{"compound": "monoclinic As2Ba2Se5", "space_group": "#4", "system": "v_As^× defect (site 4 of 4), 36-atom simulation cell, with respect to the elemental phases", "method": "DFT (LDA)", "remark": "doubtful: it includes the strain energy of another functional's geometry", "energy of formation [eV]": 1.7}